cubic Gd4PdCd (F-43m, #216) by r²SCAN -> formation energy from the elements -0.42 eV/atom
orthorhombic HfPd3In2 (Cmmm, #65) by r²SCAN -> formation energy from the elements -0.66 eV/atom